DFT results

## rock-salt PbSe [Fm-3m], P on Pb's site
HSE06 results
distance from the P atom to its nearest neighbour, Se (charge +1): 2.30 Å
displacement of the P atom from the lattice site (charge +1): 0.55 Å